crystal  symmetry  case  theory  result
Sn4CuAu3  C2/m, monoclinic  -3% biaxial strain in the (001) plane, other dimensions held  GGA-PBE  density of states N(E) averaged over approximately EF ± 0.2 eV 0.329 states/eV per atom; ΔE vs. the undeformed cell 23.41 meV atom⁻¹; direction-averaged in-plane stress σip (positive for tension) -5.906 GPa
HfAl2BaO6  P4/mmm, tetragonal  -  MACE-MPA-0+D3(BJ) (machine-learned potential)  formation energy from the elements -3.08 eV atom⁻¹